{"formula": "ordered Cd0.75Hg0.25S", "sg": "P3m1, trigonal", "xc": "Stillinger-Weber (force field)", "volume [Å³ per atom]": 24.9}